Computed values

| formula | symmetry | theory | result |
|---|---|---|---|
| Sr$_4$Sn$_5$Si$_2$ | P2/m | r²SCAN | elastic constant C$_{44}$ 30.4 GPa; elastic constant C$_{55}$ 23.5 GPa; elastic constant C$_{66}$ 28.0 GPa; elastic constant C$_{15}$ -2.7 GPa; elastic constant C$_{25}$ 0.6 GPa; elastic constant C$_{35}$ 0.1 GPa |
| SrBi2Cu2O4Te2 | I4/mmm | r2SCAN+rVV10 | (ρλ)_max (worst transport axis) 177 ×10⁻¹⁶ Ω m² |